Computed values

orthorhombic calcium dichloride (space group Pnnm, No. 58) by HSE06, on the structure from r2SCAN+rVV10 → electronic permittivity in HSE06 2.65
SrRe2O8 (space group P21/c) by HSE06, on the structure from r2SCAN → electronic permittivity in HSE06 2.55
diboron trioxide (space group C2, No. 5) by HSE06, on the structure from r2SCAN+rVV10 → electronic permittivity in HSE06 2.19
KNaAl2Si2O8 (space group P1) by HSE06, on the structure from r2SCAN → electronic permittivity in HSE06 2.32
K2Zn(N3)4 (space group P-4, No. 81) by HSE06, on the structure from r2SCAN → electronic permittivity in HSE06 2.04
BiTaO4 (space group Pnna) by HSE06, on the structure from r2SCAN → electronic permittivity in HSE06 5.00
Rb2PtS2 (space group Immm) by HSE06, on the structure from r2SCAN+rVV10 → electronic permittivity in HSE06 4.76
TlNbOF4 (space group P21/c) by HSE06, on the structure from r2SCAN+rVV10 → electronic permittivity in HSE06 2.88
K2HfAs2O6 (space group R-3m) by HSE06, on the structure from r2SCANh → electronic permittivity in HSE06 3.27
ZrO(ClO2)2 (space group C2, No. 5) by HSE06, on the structure from r2SCAN → electronic permittivity in HSE06 2.99
wurtzite InAs (space group P63mc) by HSE06, on the structure from r2SCAN+rVV10 → electronic permittivity in HSE06 11.26 [measured: InAs (F-43m): electronic permittivity = 11.74]
Cd6Nb6O19Se2 (space group I-42d, No. 122) by HSE06, on the structure from r2SCAN → electronic permittivity in HSE06 5.24